{"compound": "PbIn₂O₅", "space_group": "Cmcm", "method": "DFT (r2SCAN)", "density [g/cm³]": 7.17, "energy above competing phases [meV/atom]": 43, "cohesive energy [eV/atom]": 4.18}
{"compound": "Ag₄Ta₇SbF₄₈", "space_group": "P1", "method": "r2SCAN+D4", "density [g/cm³]": 5.25, "energy above competing phases [meV/atom]": -1}